Simulation summary

Q: What does r2SCAN give for tetragonal ScTiAl2 in P4/mmm?
A: The volume is 17.6 A^3/atom.

Q: What does r2SCAN give for La3ScZn4 in P4/mmm?
A: The magnetic moment per atom is 0.09 μB per atom.